Calculated properties

| crystal | space group | system | theory | remark | result |
|---|---|---|---|---|---|
| single molybdenum adatom on the bare NiSi(010) surface indexed in the Pnma setting with b as the smallest lattice parameter | - | including any reaction with the surface | RPBE | the same calculation in r2SCAN+rVV10 missed its lab check; it reacts with the surface, and a lower structure may well be missing; the thin slab distorts; the surface is metastable, as it has a lower form | energy gain on adsorption of an isolated atom, E(slab) + E(free atom) − E(adatom/slab) 4.97 eV |
| hydroxylated TiO2(001) (anatase), 4.7 terminal OH nm⁻² | - | etch step *Ti + *OH + HBr(g) → *Ti-Br + H2O(g) (HBr turning OH into H2O), 1.28 nm² cell | r2SCAN+rVV10 | - | ΔZPE of adsorption before reaction 0.05 eV; ZPVE correction to ΔE_rxn (separated products relative to separated reactants) 0.05 eV |
| adsorbate-free Co(0001) | - | surface Co atom (bonded to 9 Co, and to C and N of the adsorbate; level with the adsorbate-free surface's top heavy atom) beside the adsorbed product of the step aniline → NHPh* + H* (aniline dissociates at a bond to H), coverage 1.19 per nm² | PBEsol ΔSCF on r2SCAN+rVV10 geometries | its lab check passed, but had no case like this; the product may have lower forms; about the mean of a spin-split line | ΔBE(Co 2p3/2) vs. the substrate peak -0.18 eV |
| hexagonal tungsten carbide | P-6m2 | freestanding 1.75-nm-thick (11-20)-oriented thin film, 12 atomic layers | r²SCAN | this method missed its lab check on elements' work functions; magnetic here, unlike the bulk, perhaps spuriously | Φ 4.80 eV |
| 4H-silicon carbide | - | Fe_Si, 4H polytype, charge 0, spin 2, on the hexagonal site of Si, about Cs symmetry, nucleus: Si with 4 C at 1.86 to 1.89 Å, 3.09 Å from the atom with the most spin, the lower in isotropic coupling's size of 2 such | HSE | the isotropic part lacks core polarization | ²⁹Si isotropic hyperfine coupling constant -3.51 MHz; ²⁹Si anisotropic hyperfine parameter b (with A∥ = a + 2b) -0.88 MHz |
| clean ruthenium (0001) surface | - | reaction Ru(PhEt)(Et-chd) → Ru(PhEt)* + Et-chd* (Ru(PhEt)(Et-chd) = (1-ethyl-1,4-cyclohexadiene)(ethylbenzene)ruthenium) at a full inhibitor layer of (dimethylamino)trimethylsilane (bound by SiMe3(NMe2) → SiC5H14N* + ½ H2; 1.9 per nm²), less one molecule per cell,, 1.57 nm² cell | rev-vdW-DF2//r2SCAN+rVV10 | not checked against measurements; from a constrained structure, not a true saddle; the inhibitors move aside, over an unknown barrier | apparent activation energy relative to the separated reactants -0.55 eV; transition-state energy relative to the adsorbed state 0.63 eV; inhibitor-induced shift in transition-state energy (inhibited minus uninhibited surface, each at its best site) 1.11 eV |
| gaseous TiClBr2 | - | name: dibromochlorotitanium | ωB97M-V//ωB97X-D3(BJ) | unsure, as CCSD(T) disagrees | vertical ionization energy 9.27 eV |
| two-atom system of uncharged Al and La in free space | - | lowest electronic state found, relative to the separate atoms | scalar-relativistic r2SCAN | not checked against measurements; r2SCAN's free La atom has a configuration that isn't the lowest in CCSD(T) | pair interaction energy at an interatomic distance of 1.5 Å 21.13 eV; pair interaction energy at an interatomic distance of 1.6 Å 13.82 eV; pair interaction energy at an interatomic distance of 1.8 Å 5.444 eV; pair interaction energy at an interatomic distance of 2 Å 1.524 eV; pair interaction energy at an interatomic distance of 2.2 Å -0.256 eV; pair interaction energy at an interatomic distance of 2.4 Å -1.139 eV |
| diamond-cubic Ge | Fd-3m | N on Ge's site, net spin 0 μB at charge +1 and 1 μB at charge 0 | HISS | this method missed its lab check | ε(1+/0) − Ev 0.55 eV; Ec − ε(1+/0) 0.52 eV |
| reaction Ir(EtCp)(chd)* + O* → Ir(cyclo[C(CHCH3)CHCHCHCH])(chd)* + OH* on Ir(211) | - | chd: 1,3-cyclohexadiene | rev-vdW-DF2 | this method puts whole depositions too far uphill | surface reaction energy ΔE, each adsorbate in its own cell -0.88 eV |
| InGaZnO4 in a low-density amorphous state at 4.75 g/cm³ | - | O atom (bonded to 2 In and 1 Ga; 3.75 Å from the defect) at interstitial H (charge +1; as a hydroxyl; nearest metals In at 2.5 Å, In at 2.5 Å, Zn at 2.6 Å, In at 2.7 Å and In at 2.7 Å) | HSE06 on r2SCAN geometries | such values missed their lab check; a learned potential made the glass | ¹⁷O C_Q 5.10 MHz |
| gaseous bis(ethylcyclopentadienyl)ruthenium (Ru(EtCp)2) | - | Ru atom (bonded to 10 C), isolated molecule | r2SCAN ΔSCF on r2SCAN+rVV10 geometries | its lab check passed, but lacked some of these elements; its calibration, in a metal, may not carry over; less sure for a transition metal in a compound | Ru 3d5/2 binding energy (referenced to the vacuum level, calibrated to one measured line) 285.48 eV |